DFT results

Within rSCAN, a free-standing 2D crystal of InBiMnTe4 (remark: doubtful) is found to have a work function of 5.27 eV.
Within SCAN, tetragonal Eu2STe (P4/mmm, no. 123) is found to have a mean magnitude of the group velocity on the Fermi surface of 1.350 10⁵ m/s and a largest local magnetic moment (spin contribution) of 6.650 Bohr magnetons.
Within DFT (PBE), Mg5HgSe2Te4 (P3m1) is found to have a frequency of the lowest Γ-point optical mode (negative values denote imaginary frequencies) of 18.68 cm⁻¹.
Within DFT (PBE), rhombohedral Hf3N2 (R3m, no. 160) is found to have an a-axis length of 3.189 Å, a unit-cell parameter c of 23.82 Å, a calculated density of 13.38 g/cm³, an average distance from each atom to its closest neighbor of 2.253 Å, a minimum first-shell distance around N of 2.237 Å and a first-shell N bond distance (max.) of 2.315 Å.